Computed values

| compound | system | method | remark | result |
|---|---|---|---|---|
| freestanding (010)-oriented ZrO2 thin film 6 cation layers thick, cut from the ferroelectric orthorhombic Pca2_1 phase | polar axis: c, supercell: 2×1 (54 Å²), surfaces: bare, defects per supercell: 2 Y_Zr + 1 V_O, dopant position: second cation layer | r2SCAN+rVV10 | not checked against measurements; the doped film is only metastable | energy to dissolve bixbyite Y2O3 in the host and precipitate monoclinic ZrO2 -0.008 eV per Y; doping-induced change in the vacuum level difference (dopant-side surface minus opposite surface) 0.31 eV |
| Sb atom occupying an Ru site in amorphous Ru70Ta30 | avg. over sites | RPBE on r2SCAN geometries | the same calculation in r2SCAN missed its lab check; a learned potential made the glass; only 2 sites gave a value; sites were chosen for an easy hop of the host's atom | vacancy-hop activation energy relative to Ru self-diffusion (migration barrier difference minus binding energy) -0.91 eV |
| amorphous indium gallium zinc oxide with an atomic ratio of In:Ga:Zn = 1:3:6 | O atom (bonded to 1 In, 1 Ga and 1 Zn; 2.85 Å from the defect) at an O vacancy holding one H (charge +1; as H on metal; the missing O was bonded to 1 Ga and 3 Zn; nearest metals Zn at 1.8 Å, Zn at 1.8 Å, Zn at 2.7 Å, Zn at 2.9 Å and Ga at 2.9 Å) | DFT (r2SCAN) | such values missed their lab check; a learned potential made the glass; includes a lasting rearrangement of the glass | C_Q(¹⁷O) 5.75 MHz; η (EFG) 0.66 |
| Mn diffusion along the (11-21)[1-100] symmetric tilt grain boundary in hcp Ru | - | RPBE | the same calculation in r2SCAN missed its lab check | energy of Mn in the substitutional position above its ground-state configuration there 0.00 eV; E(Mn_Ru + V_Ru pair) − E(most stable Mn state there) 1.74 eV |